Calculated properties

Compound & Space group & Method & Volume per atom [Å3/atom] \\
\hline
LiPuClF4 & No. 12 & r2SCAN & 17.0 \\